Computed values

CaNi2Si2 (I4/mmm) by PBEsol → average volume per atom 14.9 Å^3/atom